DFT results

Rb₅H₄Cl (Immm)
functional: r2SCAN meta-GGA
theoretical smallest direct gap: 3.651 eV

Mg2Cd3SSe4 (R3m), -1.5% biaxial strain in the (0001) plane
functional: HSE06 hybrid DFT
theoretical smallest direct gap: 1.996 eV

ordered AuBr₀.₅I₀.₅ (P4̄2₁m), uniaxial strain ∥ [110]: +1%, transverse dimensions constant
functional: GW (G0W0 from HSE06)
theoretical smallest direct gap: 2.855 eV

SrCdBiF (P4/nmm)
functional: DSH
theoretical smallest direct gap: 1.095 eV

MgIn₄As₄Se (R3m)
functional: M06-SX
theoretical smallest direct gap: 0.611 eV

Na₂PbCdCl₆ (R3), +1.5% [11̄00] uniaxial strain
functional: HSE06 hybrid DFT
theoretical smallest direct gap: 4.800 eV

strontium carbonate (Imm2)
functional: DSH
theoretical smallest direct gap: 9.152 eV

Te₂O₂I₇F (P1)
functional: DD-r2SCANH
theoretical smallest direct gap: 2.288 eV

K₃LuBr₆ (C2/m), at the lattice parameters of K₃LaBr₆
functional: RS-DDH
theoretical smallest direct gap: 7.109 eV

GaAl₅N₅Sb (R3)
functional: r2SCAN meta-GGA
theoretical smallest direct gap: 1.394 eV

Cu₂ScAlS₄ (I4̄2m)
functional: WC
theoretical smallest direct gap: 1.518 eV

RbAgAu₂Se₂ (C2/m), at the lattice parameters of CsAgAu₂Se₂
functional: r2SCAN meta-GGA
theoretical smallest direct gap: 2.194 eV

ordered RuGe₀.₂₅Si₀.₇₅ (R3)
functional: DFT (PBEsol)
theoretical smallest direct gap: 0.304 eV

RbYS2 (R3m)
functional: HSE06 hybrid DFT
theoretical smallest direct gap: 4.145 eV

Hg2Zn2STe3 (Pm)
functional: HSE06 hybrid DFT
theoretical smallest direct gap: 0.361 eV
hole mass (harmonic mean over directions): 0.124 m_e

CdSnS₂ (R3̄m), at the lattice parameters of PbSnS₂
functional: HISS
theoretical smallest direct gap: 1.190 eV

half-Heusler TiPdSn
functional: HSE06 hybrid DFT
theoretical smallest direct gap: 1.688 eV

MgCd₂Zn₂S₅ (Imm2), under biaxial strain of +1% in the (001) plane, other dimensions fixed
functional: mBJ
theoretical smallest direct gap: 3.109 eV

Ga₂Al₃P₂Sb₃ (R3m), pressurized to 6 GPa
functional: SOGGA
theoretical smallest direct gap: 0.445 eV

Mg₂CdHgZnTe₅ (Cm)
functional: HSE06 hybrid DFT
theoretical smallest direct gap: 1.910 eV

Be₂Hg₂ZnS₅ (I4̄m2), -3.6% [110] uniaxial strain
functional: DD-PBE0
theoretical smallest direct gap: 1.957 eV

In₂Ga₂SSe₃ (Pm), biaxial ε∥ = -1%, (001) plane
functional: DD-r2SCANH
theoretical smallest direct gap: 2.054 eV

NaLiCd3O4 (Cm)
functional: DFT (PBEsol)
theoretical smallest direct gap: 0.514 eV

calcium scandate (Cmcm)
functional: OFR2
theoretical smallest direct gap: 3.114 eV